Computed values

With r²SCAN+rVV10, we obtain for MeOH adsorbed on bare bixbyite In2O3(111) (non-dissociative adsorption, θ = 0.56 nm⁻²) a shortest adsorbate–surface O–In distance of 2.33 angstrom, a shortest O-H···O hydrogen bond length, from the adsorbate's H to the acceptor of 1.76 angstrom, a largest change in O-H bond length on adsorption of 0.037 angstrom, a largest change in C-O bond length on adsorption of 0.016 angstrom and a largest change in C-H bond length on adsorption of -0.005 angstrom.
With r²SCAN+rVV10, we obtain for the O2/In0.5Ga0.5As(110) adsorption system with a bare substrate (non-dissociative adsorption, θ = 0.69 nm⁻²) (remark: the alloy is an ordered stand-in; a bond of the surface opens) a shortest adsorbate–surface O–In distance of 2.39 angstrom, a shortest adsorbate–surface O–Ga distance of 1.91 angstrom, a shortest adsorbate–surface O–As distance of 1.86 angstrom and a largest-magnitude change in O-O bond length on adsorption (signed) of 0.294 angstrom.
With r²SCAN+rVV10, we obtain for Si(OEt)4 adsorbed on bare InP(110) (non-dissociative adsorption, θ = 0.68 nm⁻²) a shortest adsorbate–surface O–In distance of 2.40 angstrom, a largest change in C-O bond length on adsorption of 0.036 angstrom and a largest change in Si-O bond length on adsorption of 0.029 angstrom.